Y7NbV8O32 (space group I-4) / r2SCAN / maximum local moment m_max 0.66 Bohr magnetons / net magnetization 0.00 T / energetic preference for ferromagnetism over the lowest-lying alternative ordering -1 meV per magnetic atom